First-principles data

crystal  symmetry  case  method  result
Rb₂PdH₆  Fm3̄m  Hᵢ center  the study of a defect (r2SCAN, against HSE06's band edges)  defect formation energy E_f (EF at midgap, most favorable chemical potentials) 0.70 eV
KMgSb  P4/nmm  Hᵢ center  the study of a defect (r2SCAN+rVV10, against HSE06's band edges)  defect formation energy E_f (EF at midgap, most favorable chemical potentials) 1.89 eV
Na₂Al₂Si₃O₁₀  P1̄  F_O center  the study of a defect (r2SCAN, against HSE06's band edges)  defect formation energy E_f (EF at midgap, most favorable chemical potentials) -0.07 eV
Cs3Re3S4I4  Fm-3m  interstitial H  the study of a defect (r2SCAN+rVV10, against HSE06's band edges)  defect formation energy E_f (EF at midgap, most favorable chemical potentials) 1.97 eV; formation energy of interstitial H⁺ with the Fermi level at the valence band maximum 0.49 eV
ordered Cd₀.₅Zn₀.₅Te  I4̄2d  Hᵢ center  the study of a defect (r2SCAN, against HSE06's band edges)  defect formation energy E_f (EF at midgap, most favorable chemical potentials) 1.99 eV
Mg₁₅Os₆Sb₂H₃₆  Imm2  Li_Mg center  the study of a defect (r2SCAN, against HSE06's band edges, with one trapped carrier's self-interaction removed)  defect formation energy E_f (EF at midgap, most favorable chemical potentials) 0.63 eV
Cu₂ZrBr₆  C2  Hᵢ center  the study of a defect (r2SCAN+rVV10, against HSE06's band edges)  defect formation energy E_f (EF at midgap, most favorable chemical potentials) 1.50 eV
CuGeI₃  P3̄m1  Hᵢ center  the study of a defect (r2SCAN+rVV10, against HSE06's band edges)  defect formation energy E_f (EF at midgap, most favorable chemical potentials) 1.71 eV; defect formation energy of the +1 hydrogen interstitial at the valence band edge with respect to gaseous H₂ 1.04 eV
BiAuW₂O₈  C2/c  Nb_W center  the study of a defect (r2SCAN, against HSE06's band edges, with one trapped carrier's self-interaction removed)  defect formation energy E_f (EF at midgap, most favorable chemical potentials) -0.39 eV; acceptor-related emission peak energy 1.70 eV
Li₅SiN₃  C2/m  C_N center  the study of a defect (r2SCAN, against HSE06's band edges)  defect formation energy E_f (EF at midgap, most favorable chemical potentials) 1.41 eV
Cu₂Mg₃S₄  R3̄m  P_S center  the study of a defect (r2SCAN, against HSE06's band edges)  defect formation energy E_f (EF at midgap, most favorable chemical potentials) 0.99 eV
TlSnI₃ (thallium tin triiodide)  Pnma  In_Sn center  the study of a defect (r2SCAN+rVV10, against HSE06's band edges)  defect formation energy E_f (EF at midgap, most favorable chemical potentials) 0.22 eV; energy of the luminescence band maximum 0.75 eV; classical carrier capture barrier ΔEb 0.24 eV
LaScS₃  Pnma  P_S center  the study of a defect (r2SCAN+rVV10, against HSE06's band edges)  defect formation energy E_f (EF at midgap, most favorable chemical potentials) 1.15 eV; energy of the luminescence band maximum 0.41 eV; classical carrier capture barrier ΔEb 0.04 eV
4H-lead iodide  -  Hᵢ center  the study of a defect (r2SCAN+rVV10, against HSE06's band edges)  defect formation energy E_f (EF at midgap, most favorable chemical potentials) 2.04 eV
LaAgTe₂  P3m1  v_Te center  the study of a defect (r2SCAN+rVV10, against HSE06's band edges)  defect formation energy E_f (EF at midgap, most favorable chemical potentials) 2.65 eV
spinel Y₂MgSe₄  -  As_Se center  the study of a defect (r2SCAN, against HSE06's band edges)  defect formation energy E_f (EF at midgap, most favorable chemical potentials) 1.60 eV
4H-silicon carbide  P6₃mc  Sc_Si center  the study of a defect (r2SCAN, against HSE06's band edges, with one trapped carrier's self-interaction removed)  defect formation energy E_f (EF at midgap, most favorable chemical potentials) 2.63 eV; defect emission peak energy 2.16 eV; classical carrier capture barrier ΔEb 3.56 eV
CsGaSe₂-mC16  C2/c  Zn_Ga center  the study of a defect (r2SCAN+rVV10, against HSE06's band edges, with one trapped carrier's self-interaction removed)  defect formation energy E_f (EF at midgap, most favorable chemical potentials) -0.11 eV
Rb2SiS3  C2/m  P on S's site  the study of a defect (r2SCAN+rVV10, against HSE06's band edges)  defect formation energy E_f (EF at midgap, most favorable chemical potentials) 0.82 eV
LaTh₃N₅  P3m1  Hᵢ center  the study of a defect (r2SCAN, against HSE06's band edges)  defect formation energy E_f (EF at midgap, most favorable chemical potentials) 0.28 eV
LiCu₂I₃  P3m1  Hᵢ center  the study of a defect (r2SCAN+rVV10, against HSE06's band edges)  defect formation energy E_f (EF at midgap, most favorable chemical potentials) 1.21 eV
Cd₃O₂Cl₂  P2₁/c  Na_Cd center  the study of a defect (r2SCAN, against HSE06's band edges, with one trapped carrier's self-interaction removed)  defect formation energy E_f (EF at midgap, most favorable chemical potentials) 1.59 eV
Ca₂SbI  R3̄m  Hᵢ center  the study of a defect (r2SCAN, against HSE06's band edges)  defect formation energy E_f (EF at midgap, most favorable chemical potentials) 1.49 eV; defect formation energy of the +1 hydrogen interstitial at the valence band edge with respect to gaseous H₂ 0.70 eV
CsAgAu₂S₂  C2/m  Hᵢ center  the study of a defect (r2SCAN+rVV10, against HSE06's band edges)  defect formation energy E_f (EF at midgap, most favorable chemical potentials) 2.02 eV; formation energy of interstitial H⁺ with the Fermi level at the valence band maximum 1.00 eV
Ag₂Re₃Se₆  C2/c  Hᵢ center  the study of a defect (r2SCAN, against HSE06's band edges)  defect formation energy E_f (EF at midgap, most favorable chemical potentials) 1.48 eV; formation energy of interstitial H⁺ with the Fermi level at the valence band maximum 0.85 eV
Al₂SeS₂  I4₁md  P_S center  the study of a defect (r2SCAN+rVV10, against HSE06's band edges)  defect formation energy E_f (EF at midgap, most favorable chemical potentials) 1.15 eV
K2PdF4  I4/mmm  interstitial H  the study of a defect (r2SCAN+rVV10, against HSE06's band edges)  defect formation energy E_f (EF at midgap, most favorable chemical potentials) 2.20 eV
CaThTe3  C2/m  interstitial H  the study of a defect (r2SCAN, against HSE06's band edges)  defect formation energy E_f (EF at midgap, most favorable chemical potentials) 1.49 eV; defect formation energy of the +1 hydrogen interstitial at the valence band edge with respect to gaseous H₂ 0.64 eV
MgInBr₃  Pnma  Se_Br center  the study of a defect (r2SCAN+rVV10, against HSE06's band edges, with one trapped carrier's self-interaction removed)  defect formation energy E_f (EF at midgap, most favorable chemical potentials) 0.85 eV; acceptor-related emission peak energy 0.45 eV; classical carrier capture barrier ΔEb 0.06 eV
LaTiSbO₆  P312  Hᵢ center  the study of a defect (r2SCAN, against HSE06's band edges, with one trapped carrier's self-interaction removed)  defect formation energy E_f (EF at midgap, most favorable chemical potentials) -0.41 eV
Ca₃NF₃  Pm3̄m  O_N center  the study of a defect (r2SCAN+rVV10, against HSE06's band edges)  defect formation energy E_f (EF at midgap, most favorable chemical potentials) 0.38 eV
NaSr₆N₃I₄  R3̄m  Te_I center  the study of a defect (r2SCAN+rVV10, against HSE06's band edges, with one trapped carrier's self-interaction removed)  defect formation energy E_f (EF at midgap, most favorable chemical potentials) 0.98 eV; acceptor-related emission peak energy 2.03 eV; classical carrier capture barrier ΔEb 3.02 eV